formula  symmetry  case  method  remark  result
TiSi2  No. 63  isolated [100] nanowire with a diameter of 1.36 nm, made, 36 atoms per repeat, as Ti12Si24, 300 K, current along the wire, by projection on atomic spheres  r2SCAN  magnetic here, unlike the bulk, perhaps spuriously; functionals differ widely on its moments; its moments gain little, and may vanish with more k-points  fraction of the ballistic conductance carried by undercoordinated atoms 71.0 %
indium diffusion along the coincidence-site-lattice interface between iridium (111) and titanium-terminated TiN(111)  -  matched at 16:13 surface cells, rotated by 13.9°, TiN strained by 0.8% and 0.8%  PBEsol  the same calculation in r2SCAN missed its lab check; an idealized interface  energy of In in the substitutional position above its ground-state configuration there 0.00 eV